DFT results

The reaction AlEt3 → AlEt2* + Et* (AlEt3 = triethylaluminium) at a full inhibitor layer of aniline (bound by aniline → C6H6N* + ½ H2; 1.9 per nm²), less one molecule per cell, on Ru (0001), bare (A = 1.57 nm² per cell) was studied in r2SCAN+rVV10 (remark: not checked against measurements; an unconfirmed saddle), where its apparent barrier (transition state vs. separated reactants) equals -2.82 eV.
Within HSE06-D3(BJ)//r2SCAN+rVV10, the reaction Hf(NMe2)4 → HfC8H24N4(H)* (in which the surface's O-H bond parts, with what it took from the surface in brackets; Hf(NMe2)4 = tetrakis(dimethylamido)hafnium) at a full inhibitor layer of butylphosphonic acid (bound by BuPO3H2 + OH* → PC4H10O3* + H2O; 3.3 per nm²), less one molecule per cell, on amorphous HfO2 surface with an OH density of 6.7 nm⁻² (A = 1.19 nm² per cell) (remark: not checked against measurements; from a constrained structure, not a true saddle; one patch of a glass that a learned potential made) is found to have an apparent barrier (transition state vs. separated reactants) of -0.99 eV and a change in transition-state energy on inhibition, inhibited minus uninhibited, most favourable site on each surface of 1.48 eV.
The reaction [CHO2]* + HfCp(NMe2)3 → NMe2* + [CHO2]Hf(C5H5)(NMe2)2* (HfCp(NMe2)3 = (cyclopentadienyl)tris(dimethylamido)hafnium) at a full inhibitor layer of HCOOH (bound by HCOOH → CHO2* + ½ H2; 6.7 per nm²) on Cu (111), bare (A = 1.48 nm² per cell) was studied in rev-vdW-DF2//r2SCAN+rVV10 (remark: not checked against measurements; a lower path may exist; a surface atom is drawn up, over an unknown barrier; an unconfirmed saddle), where its apparent barrier (transition state vs. separated reactants) equals 0.82 eV and its activation energy from the adsorbed state equals 1.66 eV.
Within r2SCAN+rVV10, the reaction O-H* + HfCl4 → O-HfCl3* + HCl (first ligand exchange) on amorphous InGaZnO4 surface with an OH density of 6.9 nm⁻² (A = 1.16 nm² per surface cell) (remark: this method missed its lab check on barriers; one patch of a glass that a learned potential made) is found to have an apparent activation energy (TS relative to the separated reactants) of -1.61 eV and a reverse barrier height with respect to the products in their adsorbed state of 0.28 eV.
Within r2SCAN+rVV10, the reaction O-H* + Ru(tmm)(CO)3 → O-Ru(CO)3(tmm·H)* (Ru(tmm)(CO)3 = tricarbonyl(trimethylenemethane)ruthenium) at a full inhibitor layer of tris(dimethylamino)(methyl)silane (bound by SiMe(NMe2)3 + H* → SiC5H15N2* + C2H7N; 1.4 per nm²) on amorphous SiO2 surface with an OH density of 4.1 nm⁻² (A = 1.45 nm² per cell) (remark: not checked against measurements; from a constrained structure, not a true saddle; one patch of a glass that a learned potential made; the slab has a lower form) is found to have an apparent barrier (transition state vs. separated reactants) of 0.87 eV, an activation energy from the adsorbed state of 1.50 eV and a change in transition-state energy on inhibition, inhibited minus uninhibited, most favourable site on each surface of 0.70 eV.
The reaction N-H* + HfCp(NMe2)3 → N-Hf(C5H5)(NMe2)2* + HNMe2 (HfCp(NMe2)3 = (cyclopentadienyl)tris(dimethylamido)hafnium) at a full inhibitor layer of CF3COOH (bound by CF3COOH + NH2* → C2O2F3* + NH3; 3.4 per nm²) on amorphous Si3N4 with 4.3 NH2 and 4.3 NH per nm² (1.16 nm² cell) was studied in optB88-vdW//r2SCAN+rVV10 (remark: not checked against measurements; from a constrained structure, not a true saddle; its edge-sharing tetrahedra may be unusually reactive; one patch of a glass that a learned potential made; the slab has a lower form), where its apparent barrier (transition state vs. separated reactants) equals 1.62 eV, its activation energy from the adsorbed state equals 2.67 eV and its change in transition-state energy on inhibition, inhibited minus uninhibited, most favourable site on each surface equals 2.23 eV.
Within rev-vdW-DF2//r2SCAN+rVV10, the reaction MoO2Cl2 → MoOCl2* + O* at a full inhibitor layer of butanal (bound by butanal → C4H7O* + ½ H2; 5.9 per nm²), less one molecule per cell, on Mo (110), bare (A = 1.54 nm² per cell) (remark: not checked against measurements; a higher saddle may lie on the way; the inhibitors move aside, over an unknown barrier) is found to have an apparent barrier (transition state vs. separated reactants) of -2.01 eV and a change in transition-state energy on inhibition, inhibited minus uninhibited, most favourable site on each surface of 2.63 eV.
The reaction [CH3S]* + MoCl5 → Cl* + [CH3S]MoCl4 at a full inhibitor layer of methanethiol (bound by MeSH → CH3S* + ½ H2; 8.1 per nm²), less one molecule per cell, on W (110), bare (A = 1.48 nm² per cell) was studied in optB88-vdW//r2SCAN+rVV10 (remark: not checked against measurements; from a constrained structure, not a true saddle; the products lie above the transition state; the reference layer relaxed to a lower form), where its apparent barrier (transition state vs. separated reactants) equals -0.62 eV.
The reaction Si-O + H2 → Si-H + H-O of one molecule with one Si-O bond in amorphous Si2N2O (at one 1.64 Å bond picked for a low transition state, with the attacked Si bonded to 1 O and 3 N, and the leaving O to 2 Si at an angle of 115° to the bond) was studied in rev-vdW-DF2 on r2SCAN+rVV10 geometries (remark: barely checked against measurements; a learned potential made the glass; probably about 0.2 eV too low, to judge by coupled cluster on molecules; the attacked bond doesn't fully break), where its ΔE‡ (relative to the separated gas molecule and glass) equals 1.65 eV and its activation energy relative to the molecule's lowest-energy state next to the bond equals 1.62 eV.
Within HSE06-D3(BJ)//r2SCAN+rVV10, the reaction O-H* + MoO2Cl2 → O-MoO2Cl* + HCl at a full inhibitor layer of aniline (bound by aniline + OH* → C6H6N* + H2O; 4.5 per nm²), less one molecule per cell, on amorphous Al2O3 surface with an OH density of 7.2 nm⁻² (A = 1.11 nm² per cell) (remark: not checked against measurements; from a constrained structure, not a true saddle; one patch of a glass that a learned potential made; the slab has a lower form) is found to have an apparent barrier (transition state vs. separated reactants) of 0.22 eV and an activation energy from the adsorbed state of 0.78 eV.
The reaction Si-H* + MoO2Cl2 → Si-Cl* + MoHO2Cl at a full inhibitor layer of butylphosphonic acid (bound by BuPO3H2 + H* → PC4H10O3* + H2; 5.1 per nm²) on H-terminated Si(100)-(2×1), one H per surface dimer atom (A = 1.18 nm² per cell) was studied in HSE06-D3(BJ)//r2SCAN+rVV10 (remark: not checked against measurements; a higher saddle may lie on the way; from a constrained structure, not a true saddle; the true top may be higher), where its apparent barrier (transition state vs. separated reactants) equals 1.75 eV, its activation energy from the adsorbed state equals 2.14 eV and its change in transition-state energy on inhibition, inhibited minus uninhibited, most favourable site on each surface equals 1.44 eV.
The reaction Si-O + H2O → Si-OH + H-O of one molecule with one Si-O bond in glassy ZrSiO4 (lowest value found among bonds of this type) was studied in PBE0-D3(BJ) on r2SCAN+rVV10 geometries (remark: barely checked against measurements; a learned potential made the glass; probably about 0.2 eV too low, to judge by coupled cluster on molecules; the search is unsure in glasses with a metal), where its ΔE‡ (relative to the separated gas molecule and glass) equals 0.03 eV.
Within PBE0-D3(BJ) on r2SCAN+rVV10 geometries, the reaction Si-N + NH3 → Si-NH2 + H-N of one molecule with one Si-N bond in glassy Si4O5N2 (one representative 1.71 Å bond, attacked Si coordinated by 1 O and 3 N, leaving N by 3 Si at 113° and 119° to that bond) (remark: barely checked against measurements; a learned potential made the glass; probably about 0.2 eV too low, to judge by coupled cluster on molecules; the attacked bond doesn't fully break) is found to have a ΔE‡ (relative to the separated gas molecule and glass) of 1.98 eV.
Within rev-vdW-DF2//r2SCAN+rVV10, the etch step (*Si)2GeCl2 + Cl(g) → (*Si)GeCl3 + *Si• (Cl• breaking the Ge-Si back bond, from the Ge side; once the site has reacted with 1 Cl2) on Si0.5Ge0.5(100)-(2×1), with one Cl on each dimer atom (starting geometry around one Ge atom: Ge-Cl bonds of 2.14 and 2.24 Å, Ge-Si bonds of 2.37 and 2.46 Å, in a cell of 1.22 nm²) (remark: r2SCAN+rVV10 missed its lab check on barriers; includes the strain of a crowded layer; its electronic state is in doubt; one random arrangement of the alloy; semilocal DFT tends to lower or remove radicals' barriers; the etchant has already bound at the start; the path was followed in a higher electronic state; the saddle may be that of another motion; without the halogen atom's spin-orbit coupling) is found to have an energy of the transition state relative to the isolated reactants of -1.45 eV.
The reaction Si-C + H2 → Si-H + H-C of one molecule with one Si-C bond in amorphous SiBCN containing 8 atomic percent hydrogen (modeled as Si28B24N54C8H10) (one representative site, d(Si–C) = 1.9 Å, attacked Si bound to 2 N + 2 C, leaving C to 2 B + 2 Si, ∠Si–C–X = 95°, 115°, 130°) was studied in PBE0-D3(BJ) on r2SCAN+rVV10 geometries (remark: barely checked against measurements; the glass is a bond-switching model; other bonds change too; this glass's gap and easiest reactions may be those of defects; probably about 0.2 eV too low, to judge by coupled cluster on molecules), where its ΔE‡ (relative to the separated gas molecule and glass) equals 2.83 eV and its activation energy relative to the molecule's lowest-energy state next to the bond equals 0.91 eV.